wurtzite ZnO (P63mc), +4.5% shear strain between [0001] and [11-20] | r2SCAN | directionally averaged lattice thermal conductivity κ_L at 300 K: 45.62 W/mK | basal-plane (⊥ c) lattice thermal conductivity at T = 300 K: 43.92 W/mK | lattice thermal conductivity parallel to c (300 K): 49.02 W/mK | average lattice thermal conductivity of the isotopically pure crystal at 300 K: 50.64 W/mK; vs observed: unstrained ZnO (P63mc): thermal conductivity = 60 W/(m K) (ceramic, 298 K, 0.5% porosity), thermal conductivity = 54 W/(m K) (single crystal, along c, 300 K); unstrained ZnO (wurtzite, P63mc): thermal conductivity = 60 W/(m K) (in the basal plane)